First-principles data

Q: What does r2SCAN-D4//rev-vdW-DF2 give for the sublimation Ti2(C10H15N)2(NMe2)4(s) → Ti2(C10H15N)2(NMe2)4(g) (C10H15N has SMILES [N-2]C12CC3CC(CC(C3)C1)C2) (molecular solid, space group: P21/c, formula units per primitive cell: 2) (remark: the same calculation in rev-vdW-DF2 missed its lab check on differences between like compounds)?
A: The static sublimation energy (no vibrations) is 153.5 kJ/mol, the sublimation enthalpy at 298 K (estimated as the static energy minus 2RT) is 148.5 kJ/mol and the D4 dispersion part of the static sublimation energy is 110.4 kJ/mol.